Computed values

aqueous cleavage of the Si-Si bond of SiH(OH)-SiH2 in the ring SiH(OH)(SiH2)4 (a cluster model of amorphous silicon) by water, pure water, 3 explicit water molecules added, associative alternative to the lowest pathway identified / r2SCAN-D4/SMD//B3LYP-D4 (remark: this method missed its lab check) / activation free energy at 25 °C (largest rise from the reactants or any earlier minimum): 84.0 kJ mol⁻¹
beta-Ga<sub>2</sub>O<sub>3</sub> [C2/m], substitutional W on the Ga site (W<sub>Ga</sub>), at the Ga site with 6 O neighbors (average distance 2.00 Å), spin moment 2 μB in the +1 charge state and 3 μB in the 0 charge state / DFT-r2SCAN (remark: one charge would lose its carrier to a band; from an extrapolated curve; such barriers missed their lab check, and real ones can be far lower) / classical barrier for electron capture at charge state +1 (configuration-coordinate diagram): 0.31 eV / Marcus electron-capture barrier, q = +1: 0.31 eV
Al<sub>2</sub>MgO<sub>4</sub> spinel [Fd-3m], substitutional La on the Al site (La<sub>Al</sub>) / DD-RSH-CAM (remark: the carriers may be the host's own) / full width at half maximum of the emission band at 300 K for electron capture at charge +1: 0.78 eV
Dy-doped polar orthorhombic ZrO<sub>2</sub> (Pca2₁) with Dy on 12.5% of cation sites and charge-compensating vacancies on 3.12% of O sites, zero pressure, one Zr<sub>28</sub>Dy<sub>4</sub>O<sub>62</sub> SQS / DFT-HSE06 (remark: a more distorted form of the stress-free polar phase is lower) / mean static dielectric constant at fixed strain: 25.2 / static dielectric tensor component ε<sub>11</sub> at fixed strain, with 1 along the long axis a: 20.5 / κ along b (static, fixed strain): 25.4 / ε<sub>c</sub> at fixed strain (static, polar axis): 29.8